DFT results

The initial uptake of Mo(CO)6 with no inhibitor on H-terminated Si(110) with every top Si atom bearing one H, relative to amorphous SiO2 carrying 4.1 OH per nm² (under 10 Pa of precursor) was studied in transition-state theory on optB88-vdW//r²SCAN+rVV10 (no better than guessing on published processes) (remark: r2SCAN+rVV10 missed its lab check on sticking probabilities; first steps on ideal surfaces, not a film's selectivity; one patch of a glass that a learned potential made; the slab has a lower form; this approach missed its lab check on selectivity), where its uptake-rate ratio, H-terminated Si(110) over SiO2, as log10, at 150 °C equals -9.1, its uptake-rate ratio, H-terminated Si(110) over SiO2, as log10, at 250 °C equals -7.1 and its uptake-rate ratio, H-terminated Si(110) over SiO2, as log10, at 350 °C equals -5.8.